Task: estimate the DFT-PBEsol result for tetragonal Hf1 In3 Sc2 (P4/mmm, no. 123).
Answer: density of states within about 0.2 eV of the Fermi level 0.952 states/eV per atom, shear modulus (Hill average) 47.27 GPa, Young's modulus (Hill average) 119.5 GPa, elastic constant C11 131.9 GPa, elastic constant C12 47.36 GPa and elastic constant C13 69.65 GPa

Q: What does DFT-PBEsol give for cubic Mo1 Pt1 Zr2 (Fm3̄m, no. 225)?
A: The density of states within about 0.2 eV of the Fermi level is 0.435 states/eV per atom, the mean Fermi velocity is 4.403 10⁵ m/s, the shear modulus (Hill average) is 75.78 GPa, the Young's modulus (Hill average) is 199.7 GPa, the elastic constant C11 is 290.9 GPa and the elastic constant C12 is 128.0 GPa.

Q: What does DFT-r2SCAN give for hexagonal Mo1 Ru5 (P6̄2m, no. 189)?
A: The density of states within about 0.2 eV of the Fermi level is 0.766 states/eV per atom, the Drude plasma energy (mean over directions) is 5.814 eV, the Drude plasma energy (in the basal plane) is 5.987 eV, the Drude plasma energy (along c) is 5.453 eV, the resistivity times mean free path, ρλ (mean over directions) is 7.886 10⁻¹⁶ Ω m² and the resistivity times mean free path, ρλ (in the basal plane) is 7.511 10⁻¹⁶ Ω m².

Q: What does DFT (LDA) give for trigonal In3 Pd2 (P3̄m1, no. 164) (+1.2% uniaxial strain parallel to [0001])?
A: The density of states within about 0.2 eV of the Fermi level is 0.306 states/eV per atom.